Simulation summary

Within HISS, a Ti-for-Hf substitution (Ti(Hf)) in hafnium zirconate in Pc (total magnetic moment 2 μB for q = +2 and 1 μB for q = +1) (remark: the same atoms are lower as another defect; the host also self-traps holes; such values missed their lab check) is found to have a vertical hole photoionization energy of the defect in charge state +2 of 2.40 eV. Within r2SCAN meta-GGA, a Cu-for-Al substitution (Cu(Al)) in rhombohedral lanthanum aluminium oxide in R-3c (total magnetic moment 1 μB for q = -1 and 0 μB for q = -2) (remark: such energies were too low in their lab check) is found to have a Franck-Condon photoionization energy for electron release from charge -2 of 1.98 eV and a vertical luminescence energy for valence-band hole capture, initial defect charge -2 of 2.41 eV. Within HISS, the vacancy–S complex (V(O)–S(O)) in monoclinic hafnium(IV) oxide in P2_1/c (O sites: CN = 3 to Hf, d_avg = 2.08 Å, and CN = 3 to Hf, d_avg = 2.08 Å, M = 1 μB (q = -1), 0 μB (q = -2)) (remark: it has rearranged away from the named sites; one charge is never the lowest (negative U); such values missed their lab check) is found to have a Franck-Condon photoionization energy for electron release from charge -2 of 1.25 eV.